Formula & Space group & System & Theory & Remark & Result \\
\hline
YRh$_{2}$GaPb & P4/nmm, No. 129 & - & MVS & - & density of states within about 0.2 eV of the Fermi energy 0.588 states/eV per atom \\
MoZrV2Se8 & P2/m & at 1 GPa & HSE06+D3(BJ) & - & highest spin moment of any atom 1.448 Bohr magnetons \\
In4BiSe3 & I4/mmm & - & PBEsol & - & ΔH$_{f}$ -0.3 eV/atom \\
KHgF$_{3}$ & Pm$\bar{3}$m, No. 221 & - & PBEsol+SOC & - & calculated smallest direct gap 2.941 eV \\
C$_{10}$H$_{2}$I$_{2}$O$_{2}$S$_{2}$ & C2/c, No. 15 & - & LDA & doubtful & average electron effective mass 3.93 m_e \\
MgZn4S4Se & Imm2 & - & r2SCAN & - & ΔH$_{f}$ -1.1 eV/atom \\
SnGe3 & P3m1 & - & PET-OMAD-S (machine-learned potential) & - & ΔH$_{f}$ 0.1 eV/atom \\
Ru$_{2}$CoPt$_{4}$Ti & P4/mmm, No. 123 & - & PBEsol & not the ground state & elastic tensor component C$_{13}$ 194.1 GPa; elastic tensor component C$_{33}$ 426.1 GPa; elastic tensor component C$_{44}$ 183.3 GPa; highest spin moment of any atom 1.807 Bohr magnetons; ν$_{VRH}$ 0.269; aggregate compressional wave velocity V$_{P}$ 5.428 km/s \\
Ca$_{2}$HfGeO$_{6}$ & I4/m, No. 87 & - & LDA & - & volume per atom 11 A^3/atom \\
TlCdCrBr6 & P312 & - & PBEsol & - & density 4.956 g/cm^3; average nearest-neighbour interatomic distance 2.606 Å; lattice parameter along the a axis 6.837 Å; length of lattice vector c 7.020 Å; avg. NN distance at the Br site (2 neighbors) 2.625 Å \\
HBr & P63/mmc & - & MS2 & doubtful: it includes the strain energy of another functional's geometry & ΔE relative to Cmc21 545.8 meV per atom \\
Cd$_{6}$SiO$_{8}$ & Fm$\bar{3}$m, No. 225 & P = 2 GPa & HSE06 & - & calculated smallest direct gap 1.410 eV \\
vacancy-ordered double perovskite Rb$_{2}$PdBr$_{6}$ & - & - & rev-vdW-DF2 & - & VRH shear modulus G 8.42 GPa; VRH-averaged elastic modulus E 21.69 GPa; ν$_{VRH}$ 0.289 \\
Fe$_{2}$Pt$_{2}$PdNi$_{2}$ & C2/m, No. 12 & - & PBEsol & - & lattice parameter along the a axis 8.187 Å; lattice constant b 3.735 Å; length of lattice vector c 5.911 Å; density 13.49 g/cm^3; average nearest-neighbour interatomic distance 2.554 Å; β angle of the conventional unit cell 98.91 degrees \\
Pd$_{2}$CuGa & P4/mmm, No. 123 & +1.6% equibiaxial strain in (001), other strain components zero & PBEsol & - & density of states within about 0.2 eV of the Fermi energy 0.191 states/eV per atom; average electron speed at the Fermi level 6.124 10⁵ m/s; E$_{strain}$ 7.933 meV per atom; mean in-plane stress σ$_{∥}$ (positive = tensile) 5.694 GPa \\
K$_{2}$PbBr$_{6}$ & I4/m, No. 87 & - & PBEsol+D3 & doubtful & hole effective mass (harmonic mean over directions) 1.150 m_e \\